Crystal & Case & Method & Remark & Result \\
\hline
an isolated pair of neutral Sc and As atoms & lowest electronic state found, relative to the separate atoms & scalar-relativistic MP2 & not checked against measurements & interatomic potential energy U(r) at r = 2.2 Å -2.498 eV \\
SiH2I2 adsorbed on Co/Si-terminated CoSi2(110) & - & detailed balance with unit sticking on r2SCAN+rVV10//rev-vdW-DF2 & the same calculation in rev-vdW-DF2 missed its lab check on binding energies & log₁₀ of the desorption rate coefficient in s⁻¹ at 200 °C 6.4; log₁₀ of the desorption rate coefficient in s⁻¹ at 300 °C 8.2; log₁₀ of the desorption rate coefficient in s⁻¹ at 400 °C 9.4 \\